With PBEsol, we obtain for Ta3W3Ti2 (space group Immm) (at 8 GPa) a density of states N(E) averaged over approximately EF ± 0.2 eV of 1.046 states/eV per atom.

With PBEsol, we obtain for cubic FePd7 (space group Fm-3m, cubic) (ε_biax = +1.5% in the (110) plane) an E(ε) − E(0) of 6.192 meV per atom and a mean in-plane stress (negative in compression) of 4.662 GPa.

Calculations on monoclinic Sr2Mg2ZnHg3Si4 (space group Cm, monoclinic) with PET-OMat-S (machine-learned potential) (remark: without LO-TO splitting) yield a top zone-centre optical mode of 288 cm^-1.

Calculations on trigonal Hf3S5Te (space group P3m1, trigonal) with optB88-vdW yield a density of states N(E) averaged over approximately EF ± 0.2 eV of 0.204 states/eV per atom.

With HSE06, we obtain for tetragonal Zr4TaC4 (space group I4/m, tetragonal) a theoretical band-gap energy of 0.00 eV.

Calculations on tetragonal Gd6Cu2ZnAg3 (space group I4mm, tetragonal) with r2SCAN yield an average volume per atom of 23.1 A^3/atom.

With r2SCAN, we obtain for orthorhombic MnCo3Te2Se2 (space group Cmm2, orthorhombic) (remark: doubtful) a formation energy per atom of -0.18 eV per atom.

With rSCAN, we obtain for Mg4ScAlO7 (space group P63/mmc) (remark: doubtful: it includes the strain energy of another functional's geometry) a formation energy per atom of -3.16 eV per atom.